Computed values

LaO6SnTi (space group I-4) was studied in r2SCAN, where its heat of formation equals -2.6 eV atom⁻¹.
An isolated sheet of Mn2SSe2 (space group R-3m) (1 layer thick) was studied in LDA, where its heat of formation equals -0.3 eV atom⁻¹.
Within PET-OMat-S (machine-learned potential), Co3PtNi2 (space group C2/m) is found to have a heat of formation of 0.0 eV atom⁻¹.
Within r²SCAN+rVV10, OPb2SnSr (space group P4/mmm) (remark: doubtful: it includes the strain energy of another functional's geometry) is found to have a heat of formation of -0.9 eV atom⁻¹.
Within PBEsol, AgAu2Mg3Pt2 (space group R-3m) is found to have a heat of formation of -0.4 eV atom⁻¹.
LuY2Co9 (space group R-3m) was studied in r2SCAN, where its heat of formation equals -0.1 eV atom⁻¹.
AlCaCu2 (space group R-3m) was studied in r²SCAN+D3(BJ), where its heat of formation equals -0.2 eV atom⁻¹.
CaPtP (space group P-6m2) was studied in r2SCAN, where its heat of formation equals -1.3 eV atom⁻¹.
Within MACE-MPA-0+D3(BJ) (machine-learned potential), BeCdZn2S4 (space group Cm) is found to have a heat of formation of -0.8 eV atom⁻¹.
Zn2Ge2Sb3As (space group C2) was studied in HSE06, where its heat of formation equals -0.1 eV atom⁻¹.
Sr2GaNbO6 (space group I4/m) was studied in r2SCAN, where its heat of formation equals -3.0 eV atom⁻¹.
GeScZr (space group P4/nmm) was studied in r²SCAN+rVV10 (remark: doubtful: it includes the strain energy of another functional's geometry), where its heat of formation equals -0.8 eV atom⁻¹.
Within r2SCAN, CaNiO3 (space group I4/mcm) is found to have a heat of formation of -1.8 eV atom⁻¹.
Co2IrRh (space group I-4m2) was studied in PBEsol, where its heat of formation equals 0.0 eV atom⁻¹.
Ni6Co8AlRu (space group I4/mmm) was studied in LDA (remark: doubtful: it includes the strain energy of another functional's geometry), where its heat of formation equals 0.0 eV atom⁻¹.
Within BLYP, Ba2O3Zn (space group C2/c) (remark: doubtful: it includes the strain energy of another functional's geometry) is found to have a heat of formation of -2.5 eV atom⁻¹.
Within LDA, Co3In2Ni3 (space group Fmmm) (remark: doubtful: it includes the strain energy of another functional's geometry) is found to have a heat of formation of 0.1 eV atom⁻¹.
Fe2Pt6V (space group Fmmm) was studied in MACE-MPA-0 (machine-learned potential), where its heat of formation equals -0.4 eV atom⁻¹.
An isolated sheet of Mo2NbS10Ti2 (space group Cm) (1 layer thick) was studied in r²SCAN+D3(BJ)-ATM (remark: doubtful: it includes the strain energy of another functional's geometry), where its heat of formation equals -1.1 eV atom⁻¹.
AgInSn3 (space group C2/m) was studied in HSE06 (remark: doubtful: it includes the strain energy of another functional's geometry), where its heat of formation equals 0.1 eV atom⁻¹.
Ge2Ru2Sr (space group I4/mmm) was studied in OFR2 (remark: doubtful: it includes the strain energy of another functional's geometry), where its heat of formation equals -0.5 eV atom⁻¹.
Ca6TiO8 (space group Fm-3m) was studied in PBEsol, where its heat of formation equals -3.1 eV atom⁻¹.
Sr2ScO3Cl (space group P4/nmm) was studied in r2SCAN, where its heat of formation equals -3.3 eV atom⁻¹.
Within r2SCAN, CuGePSe (space group R3m) is found to have a heat of formation of -0.2 eV atom⁻¹.
As2CuMg2O8 (space group P-1) was studied in r²SCAN+D3(BJ)-ATM (remark: doubtful: it includes the strain energy of another functional's geometry), where its heat of formation equals -1.9 eV atom⁻¹.
C2Ge2Si3Sn (space group Fmm2) was studied in PBEsol, where its heat of formation equals 0.3 eV atom⁻¹.
Within r2SCAN, Sc4BiTe2S (space group Pmmm) is found to have a heat of formation of -1.3 eV atom⁻¹.
Within AM05, Zn2Cd4S5Se (space group P1) is found to have a heat of formation of -0.6 eV atom⁻¹.
Within HSE06, AgAu2SrZn2 (space group P-3m1) (remark: doubtful: it includes the strain energy of another functional's geometry) is found to have a heat of formation of -0.4 eV atom⁻¹.
Within PBEsol, GeLi2PbSe4 (space group I-42m) is found to have a heat of formation of -0.7 eV atom⁻¹.
VCo4Al5 (space group P4/mmm) was studied in r2SCAN, where its heat of formation equals -0.5 eV atom⁻¹.
Pt8Ag (space group P-31m) was studied in r²SCAN+rVV10 (remark: doubtful: it includes the strain energy of another functional's geometry), where its heat of formation equals 0.0 eV atom⁻¹.